Calculated properties

When CuTaO3 (11-20) (R-3c) (5.2 Å thick layer) is calculated with DFT (PBEsol), the CBM depth below vacuum is 3.69 eV.